- CrTi2Te4 (110) (No. 12), 3.6 Å film: TASK electron affinity 4.8 eV
- Co6Al5Ge (010) (No. 65), 18.0 Å film: BEEF-vdW (remark: doubtful: it includes the strain energy of another functional's geometry) E_surf 2.0 J m⁻²
- Sn4TeSe3 (Pm-3m): HSE06 (remark: doubtful: it includes the strain energy of another functional's geometry) mixing energy relative to SnTe and SnSe in the Fm-3m structure 14.39 meV/atom
- FePt3Cu2 (No. 65): WC density of states within about 0.4 eV of the Fermi energy 0.710 states/eV per atom, spin polarisation in the vicinity of the Fermi level -26.39 %, maximum local spin moment 2.997 μ_B
- WPt3 (100) (No. 59), 9.1 Å film: HSEsol+SOC (remark: doubtful: it includes the strain energy of another functional's geometry) E_surf 2.4 J m⁻²
- NiSe2V2O10 (P-1), neutral V vacancy, 30-atom cell: PBEsol+DMFT largest local d moment surviving at long times in the paramagnet 0.874 μ_B, instantaneous d-shell moment (maximum over sites) 1.466 μ_B
- hexagonal TiB2, As replacing Ti (As_Ti), 1 in 8: LDA (remark: doubtful: it includes the strain energy of another functional's geometry) substitution energy 7.6 eV
- hexagonal Sb2Te (P-3m1), P substituting for Te (6-fold site), 1 in 12: MACE-MPA-0 (machine-learned potential) (remark: doubtful: it includes the strain energy of another functional's geometry) substitution energy 1.1 eV
- SrMgZn2 (11-20) (No. 166), 9.2 Å film: PBEsol density of states within about 0.2 eV of the Fermi energy 0.591 states/eV per atom
- Fe3Al5 (No. 123): r2SCAN+rVV10 ΔEf -0.2 eV atom⁻¹
- CuAl4 (I4/mmm): r²SCAN density of states within about 0.4 eV of the Fermi energy 0.296 states/eV per atom
- TaTiPtAl3 (P63mc): PET-OMat-S (machine-learned potential) polycrystalline shear modulus in the Voigt-Reuss-Hill approximation 86.11 GPa, Young's modulus E in the Hill approximation 217.5 GPa, frequency of the highest optical mode at Γ in the computed cell 524.4 cm⁻¹, mixing energy relative to Ta2PtAl3 and Ti2PtAl3 in the P63/mmc structure 19.28 meV/atom, Poisson's ratio (Voigt–Reuss–Hill average) 0.263, polycrystalline longitudinal sound velocity 5.480 km s⁻¹
- TiSnS3Se (Imm2): HSE06 (remark: doubtful: it includes the strain energy of another functional's geometry) ΔEf -0.9 eV atom⁻¹
- Pt5InBi (No. 123), Sb replacing Bi (Sb_Bi), 1 in 4: optB88-vdW density of states within about 0.4 eV of the Fermi energy 0.364 states/eV per atom
- Ti4Ru (10-10) (No. 166), 5.1 Å film: r²SCAN E_surf 2.5 J m⁻²
- Ge6STe5 (P1), As substituting for Te (site 4 of 5), 1 in 10: r²SCAN substitution energy 0.5 eV